Calculated properties

We ran HSE06 (relaxed in HSE06) + transition-state theory with r²SCAN prefactors on O-vacancy defect in a-In-Ga-Zn-O of metal composition In:Ga:Zn = 4:1:1 (atomic) (mean over sites) (remark: a learned potential made the glass; not checked against measurements) and found that its log10 vacancy hopping rate [s⁻¹], lowest-E$_a$ jump, charge +2, 100 °C is 5.2, its log10 vacancy hopping rate [s⁻¹], lowest-E$_a$ jump, charge +2, 250 °C is 7.5 and its log10 vacancy hopping rate [s⁻¹], lowest-E$_a$ jump, charge +2, 400 °C is 8.7.

We ran HISS + transition-state theory with r²SCAN prefactors on an O vacancy that has trapped two H in amorphous In–Zn oxide of composition In:Zn = 1:2 (mean over sites) (remark: a learned potential made the glass; not checked against measurements; a larger cell would probably lower r2SCAN's barrier at some sites) and found that its log10 of the rate per second for two metal-bound H converting to H$_2$, lowest-barrier path, charge 0, at 100 °C is -5.6, its log10 of the rate per second for two metal-bound H converting to H$_2$, lowest-barrier path, charge 0, at 250 °C is -0.2 and its log10 of the rate per second for two metal-bound H converting to H$_2$, lowest-barrier path, charge 0, at 400 °C is 2.8.

We ran DD-PBE0 + transition-state theory with r²SCAN prefactors on an O vacancy that has trapped two H in amorphous In–Zn oxide of composition In:Zn = 5:1 (mean over sites) (remark: a learned potential made the glass; not checked against measurements) and found that its log₁₀ Γ (Γ in s⁻¹), minimum-barrier H hop between metal sites, charge 0, T = 100 °C is 3.7, its log₁₀ Γ (Γ in s⁻¹), minimum-barrier H hop between metal sites, charge 0, T = 250 °C is 6.4 and its log₁₀ Γ (Γ in s⁻¹), minimum-barrier H hop between metal sites, charge 0, T = 400 °C is 7.9.

We ran HISS + transition-state theory with r²SCAN prefactors on interstitial H in amorphous InGaZnO4 of low density (5.53 g/cm³) (mean over sites) (remark: a learned potential made the glass; not checked against measurements; in r2SCAN it would probably ionise first at some sites) and found that its log₁₀ Γ (Γ in s⁻¹), minimum-barrier H hop between metal sites, charge -1, T = 100 °C is -0.4, its log₁₀ Γ (Γ in s⁻¹), minimum-barrier H hop between metal sites, charge -1, T = 250 °C is 3.5 and its log₁₀ Γ (Γ in s⁻¹), minimum-barrier H hop between metal sites, charge -1, T = 400 °C is 5.6.